DFT results

1. polar orthorhombic (Pca21) ZrO2 with Sr on 3.12% of the cation sites and compensating vacancies on 1.56% of the O sites, (111) film at +2% biaxial strain, one quasi-random Zr31SrO63 cell: r2SCAN+rVV10 average QTAIM atomic charge of Sr 1.59 e, average QTAIM atomic charge of Zr 2.69 e, average QTAIM atomic charge of O -1.35 e
2. Sr-substituted polar orthorhombic HfO2 with Sr on 3.12% of cation sites and 1.56% of the O sites vacant to compensate it, (001) thin film under +1% biaxial strain, one quasirandom Hf31SrO63 supercell: r2SCAN+rVV10 average QTAIM atomic charge of Sr 1.59 e, average QTAIM atomic charge of Hf 2.73 e, average QTAIM atomic charge of O -1.37 e